Calculated properties

LuPdSc [I4$_{1}$/amd, No. 141] by BEEF-vdW => density 8.25 g/cm³, states at Fermi level 0.56 per eV per atom
BiMn$_{3}$ [Cmcm, No. 63] by r2SCAN meta-GGA => density 8.04 g/cm³, energy above competing phases 34 meV/atom, cohesive energy 2.98 eV/atom, states at Fermi level 0.57 per eV per atom
CrNa$_{3}$O$_{4}$ [Pmn2$_{1}$, No. 31] by r2SCAN meta-GGA => density 2.65 g/cm³, energy above competing phases -18 meV/atom, cohesive energy 4.25 eV/atom
scheelite-type lutetium vanadate by r2SCAN meta-GGA => density 7.09 g/cm³, energy above competing phases 21 meV/atom, cohesive energy 6.62 eV/atom [observed: LuVO4 (zircon-type, I41/amd): density = 6.266 g/cm³ (single crystal, 296 K, X-ray density, single-crystal X-ray diffraction)]
Ba$_{2}$Se$_{3}$Zn [Pnma, No. 62] by r²SCAN+rVV10 => density 5.40 g/cm³, energy above competing phases -16 meV/atom, cohesive energy 4.25 eV/atom
K$_{2}$NbO$_{6}$Ta [Pm, No. 6] by r2SCAN meta-GGA => density 5.79 g/cm³, cohesive energy 6.16 eV/atom
Ga$_{2}$Ge$_{3}$O$_{16}$Zn$_{7}$ [P2, No. 3] by r2SCAN meta-GGA => density 6.12 g/cm³, energy above competing phases 3 meV/atom, cohesive energy 4.42 eV/atom
Cu$_{7}$N$_{16}$Se$_{12}$Zr$_{16}$ [Pm, No. 6] by r2SCAN meta-GGA => density 6.44 g/cm³, energy above competing phases 38 meV/atom, cohesive energy 5.90 eV/atom, states at Fermi level 0.07 per eV per atom
CHf$_{2}$ [R$\bar{3}$m, No. 166] by r²SCAN+D4 => density 12.56 g/cm³, energy above competing phases 41 meV/atom, states at Fermi level 0.65 per eV per atom
N$_{8}$O$_{2}$Ti$_{9}$ [C2/m, No. 12] by r2SCAN meta-GGA => density 5.09 g/cm³, energy above competing phases 26 meV/atom, cohesive energy 6.67 eV/atom, states at Fermi level 0.39 per eV per atom
O$_{9}$P$_{2}$SiV [P$\bar{1}$, No. 2] by r²SCAN+U => density 2.62 g/cm³, energy above competing phases 43 meV/atom
Ag$_{3}$Rh$_{2}$Zn$_{3}$ [Pmma, No. 51] by r2SCAN meta-GGA => density 10.11 g/cm³, energy above competing phases 50 meV/atom, cohesive energy 3.20 eV/atom, states at Fermi level 0.34 per eV per atom